Relaxed structures from a DFT study of N on O's site next to a vacancy of O in HfSiO4 (I41/amd)

They can include metastable forms, forms that only their symmetry keeps from distorting, and reference structures, such as a clean host or a free molecule. Many lattices were held, and may come from another functional. Learned potentials proposed many of the starting structures, and made any amorphous part.

A supercell with the defect (16 Hf, 1 N, 62 O and 16 Si atoms, charge +2, net moment 1 μB), relaxed in r2SCAN:
95
Lattice="-6.5812 -6.5812 -5.9708 -6.5812 6.5812 5.9708 -6.5812 6.5812 -5.9708" pbc="T T T"
O -13.163 0.398 -10.883
Si -13.163 1.57 -9.732
O -14.37 1.543 -8.643
O -11.956 1.543 -8.643
Hf -9.867 1.659 -8.216
O -9.852 -2.842 -7.796
O -9.85 -0.417 -7.799
O -16.45 3.725 -7.781
O -9.875 3.725 -7.78
N -13.162 3.65 -6.909
Hf -13.163 1.484 -6.789
Si -9.853 -1.629 -6.715
Si -16.472 4.953 -6.718
Si -9.853 4.954 -6.718
O -8.679 1.644 -6.309
O -11.146 1.684 -6.266
O -11.081 -1.635 -5.66
O -8.645 -1.627 -5.62
O -15.238 4.943 -5.645
O -11.087 4.944 -5.646
O -17.698 4.995 -5.646
O -8.627 4.996 -5.646
Hf -6.582 -1.628 -5.177
Si -9.892 1.66 -5.22
Hf -13.162 5.1 -5.183
Hf -6.581 4.86 -5.122
O -6.581 -3.737 -4.772
O -6.582 0.417 -4.818
O -6.581 2.824 -4.804
O -13.163 7.062 -4.789
O -13.162 0.436 -4.747
O -9.827 2.885 -4.16
O -9.907 0.442 -4.144
O -16.421 7.013 -4.146
O -9.906 7.014 -4.145
Hf -9.859 -1.645 -3.736
Si -6.582 1.608 -3.722
Hf -16.448 4.942 -3.726
Hf -9.876 4.943 -3.726
Si -13.163 8.284 -3.715
O -7.792 -1.679 -3.261
O -5.37 -1.678 -3.261
O -14.356 4.888 -3.345
O -11.968 4.89 -3.344
O -7.794 4.904 -3.307
O -5.368 4.904 -3.307
Si -13.163 0.974 -3.24
O -7.797 1.622 -2.655
O -5.368 1.622 -2.655
O -14.406 1.826 -2.699
O -11.922 1.83 -2.701
O -14.37 8.3 -2.637
O -11.956 8.3 -2.637
Si -6.581 -1.679 -2.178
Hf -9.866 1.667 -2.242
Hf -3.299 1.667 -2.241
Si -13.162 4.947 -2.237
Si -6.581 4.867 -2.239
Hf -9.878 8.241 -2.245
O -9.916 -0.424 -1.839
O -3.246 -0.424 -1.839
O -9.892 3.74 -1.825
O -9.893 6.165 -1.828
O -6.581 3.669 -1.172
O -6.582 6.063 -1.155
O -13.163 6.19 -1.197
O -6.582 -0.425 -1.14
O -13.163 3.787 -1.099
O -13.163 10.464 -1.089
Hf -6.582 1.637 -0.759
Hf -13.163 1.802 -0.684
Si -9.891 4.952 -0.744
Hf -13.163 8.23 -0.743
O -11.1 1.649 -0.327
O -8.662 1.649 -0.337
O -4.502 1.649 -0.337
O -2.064 1.649 -0.326
O -11.066 8.225 -0.338
O -8.598 8.266 -0.295
O -8.663 4.945 0.311
O -11.1 4.953 0.35
Si -9.873 1.646 0.745
Si -3.291 1.647 0.745
Hf -6.581 4.862 0.704
Si -9.853 8.24 0.751
O -6.581 2.849 1.12
O -9.901 2.856 1.829
O -3.263 2.857 1.829
O -9.839 7.022 1.826
O -9.918 9.465 1.811
Hf -9.885 4.936 2.234
O -7.805 4.794 2.582
O -5.357 4.793 2.582
Si -6.581 4.871 3.625
O -6.579 6.451 4.103

A supercell with the defect (16 Hf, 1 N, 62 O and 16 Si atoms, charge +2, net moment 1 μB), relaxed in HSE06:
95
Lattice="-6.5812 -6.5812 -5.9708 -6.5812 6.5812 5.9708 -6.5812 6.5812 -5.9708" pbc="T T T"
O -13.163 0.401 -10.883
Si -13.163 1.572 -9.734
O -14.366 1.547 -8.642
O -11.96 1.547 -8.641
Hf -9.866 1.658 -8.216
O -9.853 -2.84 -7.799
O -9.852 -0.421 -7.801
O -16.446 3.726 -7.782
O -9.88 3.726 -7.782
N -13.163 3.656 -6.911
Hf -13.163 1.482 -6.797
Si -9.854 -1.63 -6.716
Si -16.471 4.952 -6.717
Si -9.855 4.952 -6.717
O -8.683 1.644 -6.31
O -11.146 1.679 -6.27
O -11.079 -1.636 -5.659
O -8.648 -1.63 -5.62
O -15.239 4.947 -5.644
O -11.087 4.946 -5.644
O -17.694 4.991 -5.643
O -8.632 4.99 -5.642
Hf -6.582 -1.625 -5.179
Si -9.895 1.657 -5.221
Hf -13.163 5.112 -5.185
Hf -6.582 4.857 -5.119
O -6.582 -3.738 -4.776
O -6.582 0.42 -4.819
O -6.581 2.822 -4.807
O -13.163 7.068 -4.792
O -13.163 0.434 -4.742
O -9.837 2.88 -4.158
O -9.906 0.443 -4.142
O -16.422 7.017 -4.142
O -9.904 7.017 -4.142
Hf -9.859 -1.646 -3.737
Si -6.582 1.611 -3.721
Hf -16.447 4.941 -3.727
Hf -9.878 4.941 -3.727
Si -13.163 8.286 -3.714
O -7.79 -1.674 -3.267
O -5.374 -1.674 -3.267
O -14.353 4.896 -3.347
O -11.973 4.896 -3.347
O -7.791 4.902 -3.309
O -5.372 4.902 -3.309
Si -13.162 0.963 -3.234
O -7.794 1.626 -2.653
O -5.37 1.626 -2.653
O -14.402 1.815 -2.688
O -11.923 1.816 -2.689
O -14.366 8.296 -2.634
O -11.959 8.296 -2.634
Si -6.582 -1.672 -2.183
Hf -9.867 1.665 -2.24
Hf -3.296 1.665 -2.24
Si -13.163 4.948 -2.237
Si -6.582 4.868 -2.239
Hf -9.878 8.24 -2.245
O -9.915 -0.428 -1.84
O -3.248 -0.428 -1.84
O -9.892 3.742 -1.828
O -9.892 6.16 -1.831
O -6.582 3.674 -1.168
O -6.582 6.062 -1.154
O -13.163 6.186 -1.192
O -6.582 -0.424 -1.14
O -13.163 3.789 -1.101
O -13.163 10.468 -1.088
Hf -6.582 1.642 -0.761
Hf -13.163 1.805 -0.683
Si -9.89 4.951 -0.745
Hf -13.163 8.225 -0.742
O -8.665 1.648 -0.339
O -4.498 1.648 -0.339
O -11.098 1.65 -0.325
O -2.066 1.65 -0.325
O -11.061 8.225 -0.34
O -8.598 8.261 -0.299
O -8.665 4.946 0.312
O -11.097 4.952 0.351
Si -9.873 1.647 0.746
Si -3.29 1.647 0.746
Hf -6.582 4.861 0.705
Si -9.849 8.239 0.75
O -6.582 2.848 1.12
O -9.898 2.854 1.833
O -3.265 2.854 1.833
O -9.839 7.025 1.829
O -9.907 9.462 1.813
Hf -9.886 4.935 2.234
O -7.804 4.792 2.578
O -5.359 4.792 2.578
Si -6.582 4.868 3.621
O -6.581 6.444 4.099

A supercell with the defect (16 Hf, 1 N, 62 O and 16 Si atoms, charge +2, net moment 1 μB), relaxed in PBEsol:
95
Lattice="-6.5812 -6.5812 -5.9708 -6.5812 6.5812 5.9708 -6.5812 6.5812 -5.9708" pbc="T T T"
O -13.163 0.396 -10.896
Si -13.163 1.571 -9.737
O -14.372 1.546 -8.637
O -11.954 1.546 -8.637
Hf -9.867 1.66 -8.217
O -9.853 -2.843 -7.805
O -9.851 -0.414 -7.808
O -16.454 3.723 -7.791
O -9.872 3.723 -7.792
N -13.163 3.651 -6.889
Hf -13.163 1.496 -6.794
Si -9.853 -1.628 -6.714
Si -16.473 4.953 -6.719
Si -9.853 4.953 -6.719
O -8.674 1.643 -6.318
O -11.144 1.686 -6.281
O -11.083 -1.633 -5.649
O -8.642 -1.628 -5.61
O -15.235 4.94 -5.638
O -11.091 4.939 -5.637
O -17.7 4.998 -5.636
O -8.626 4.997 -5.636
Hf -6.582 -1.629 -5.175
Si -9.89 1.659 -5.221
Hf -13.163 5.095 -5.182
Hf -6.582 4.863 -5.121
O -6.582 -3.732 -4.783
O -13.163 0.442 -4.766
O -6.582 0.417 -4.826
O -6.582 2.829 -4.81
O -13.163 7.063 -4.803
O -9.827 2.887 -4.151
O -9.909 0.439 -4.135
O -16.419 7.012 -4.137
O -9.906 7.011 -4.137
Hf -9.857 -1.645 -3.736
Si -6.582 1.61 -3.72
Hf -16.449 4.943 -3.725
Hf -9.877 4.943 -3.725
Si -13.163 8.285 -3.716
O -14.36 4.893 -3.352
O -11.966 4.893 -3.352
O -7.794 -1.682 -3.268
O -5.37 -1.682 -3.268
O -7.797 4.906 -3.315
O -5.366 4.906 -3.315
Si -13.163 0.969 -3.246
O -14.406 1.835 -2.696
O -11.919 1.835 -2.697
O -7.8 1.625 -2.645
O -5.364 1.625 -2.645
O -14.372 8.298 -2.628
O -11.954 8.297 -2.629
Si -6.582 -1.69 -2.17
Hf -9.867 1.667 -2.241
Hf -3.297 1.667 -2.241
Si -6.582 4.869 -2.238
Si -13.163 4.951 -2.235
Hf -9.877 8.241 -2.246
O -9.915 -0.421 -1.848
O -3.248 -0.421 -1.847
O -9.892 3.738 -1.834
O -9.894 6.167 -1.837
O -6.582 3.671 -1.161
O -13.163 6.193 -1.181
O -6.582 -0.423 -1.133
O -13.163 3.786 -1.092
O -6.582 6.07 -1.147
O -13.163 10.456 -1.078
Hf -6.582 1.637 -0.758
Hf -13.163 1.8 -0.693
Si -9.892 4.953 -0.743
Hf -13.163 8.232 -0.742
O -11.102 1.646 -0.339
O -2.061 1.646 -0.339
O -8.66 1.651 -0.347
O -4.503 1.651 -0.347
O -11.07 8.224 -0.347
O -8.6 8.267 -0.31
O -8.662 4.949 0.322
O -11.103 4.954 0.361
Si -9.874 1.647 0.744
Si -3.289 1.647 0.744
Hf -6.582 4.869 0.704
Si -9.854 8.241 0.75
O -6.582 2.854 1.112
O -9.903 2.859 1.838
O -3.261 2.859 1.838
O -9.836 7.021 1.836
O -9.917 9.469 1.819
Hf -9.887 4.937 2.235
O -7.809 4.798 2.574
O -5.355 4.798 2.574
Si -6.582 4.867 3.627
O -6.581 6.453 4.116

A supercell with the defect (16 Hf, 1 N, 62 O and 16 Si atoms, charge +2, net moment 1 μB), relaxed in RPBE:
95
Lattice="-6.5812 -6.5812 -5.9708 -6.5812 6.5812 5.9708 -6.5812 6.5812 -5.9708" pbc="T T T"
O -13.163 0.395 -10.886
Si -13.163 1.569 -9.73
O -14.376 1.543 -8.641
O -11.95 1.543 -8.641
Hf -9.868 1.663 -8.216
O -9.854 -2.846 -7.792
O -9.849 -0.409 -7.797
O -16.457 3.72 -7.781
O -9.868 3.721 -7.781
N -13.163 3.641 -6.896
Hf -13.163 1.494 -6.781
Si -9.853 -1.626 -6.713
Si -16.473 4.955 -6.719
Si -9.852 4.955 -6.719
O -8.671 1.64 -6.31
O -11.151 1.703 -6.26
O -11.087 -1.63 -5.658
O -17.706 5.012 -5.65
O -8.62 5.011 -5.65
O -8.638 -1.623 -5.619
O -15.233 4.931 -5.647
O -11.092 4.931 -5.647
Hf -6.582 -1.63 -5.172
Si -9.888 1.663 -5.22
Hf -13.163 5.074 -5.179
Hf -6.581 4.866 -5.124
O -6.582 -3.731 -4.768
O -13.163 0.442 -4.762
O -6.581 0.412 -4.82
O -6.581 2.831 -4.8
O -13.163 7.045 -4.786
O -9.808 2.893 -4.161
O -9.912 0.438 -4.146
O -16.414 7.01 -4.146
O -9.911 7.009 -4.147
Hf -9.857 -1.643 -3.736
Si -6.582 1.607 -3.721
Hf -16.45 4.944 -3.725
Hf -9.876 4.944 -3.725
Si -13.163 8.278 -3.717
O -7.797 -1.689 -3.254
O -5.366 -1.689 -3.254
Si -13.162 0.984 -3.251
O -14.362 4.868 -3.344
O -11.964 4.868 -3.344
O -7.801 4.91 -3.306
O -5.362 4.91 -3.305
O -7.802 1.614 -2.654
O -5.361 1.615 -2.654
O -14.408 1.857 -2.727
O -11.917 1.858 -2.727
O -14.376 8.302 -2.64
O -11.95 8.302 -2.64
Si -6.582 -1.696 -2.167
Hf -9.867 1.668 -2.244
Hf -3.296 1.668 -2.244
Si -13.163 4.943 -2.236
Si -6.582 4.868 -2.239
Hf -9.877 8.244 -2.246
O -9.914 -0.417 -1.841
O -3.248 -0.417 -1.84
O -9.89 3.735 -1.821
O -9.895 6.172 -1.827
O -6.582 3.663 -1.173
O -6.582 6.07 -1.154
O -13.163 6.197 -1.203
O -6.582 -0.43 -1.137
O -13.163 3.784 -1.093
O -13.162 10.456 -1.086
Hf -6.582 1.629 -0.758
Hf -13.163 1.8 -0.687
Si -9.891 4.955 -0.742
Hf -13.163 8.234 -0.745
O -11.106 1.638 -0.334
O -8.658 1.649 -0.338
O -4.506 1.65 -0.338
O -2.057 1.638 -0.333
O -11.073 8.222 -0.339
O -8.593 8.284 -0.289
O -8.658 4.952 0.313
O -11.106 4.959 0.352
Si -9.875 1.646 0.742
Si -3.288 1.646 0.742
Hf -6.582 4.866 0.704
Si -9.857 8.245 0.751
O -6.582 2.849 1.117
O -9.91 2.864 1.824
O -3.253 2.863 1.825
O -9.833 7.019 1.825
O -9.936 9.475 1.81
Hf -9.888 4.939 2.235
O -7.812 4.794 2.586
O -5.352 4.794 2.585
Si -6.582 4.874 3.629
O -6.581 6.462 4.114
